Within r²SCAN+rVV10, Hg2NBr (P63/mmc) is found to have a theoretical direct gap Eg,dir with spin-orbit coupling included of 1.56 eV.